First-principles data

Mg3ScAlSiO8 in #8 by TPSS (remark: doubtful: it includes the strain energy of another functional's geometry) → mixing energy relative to Mg3Sc2SiO8 and Mg3Al2SiO8 in the Cm structure 25.02 meV atom⁻¹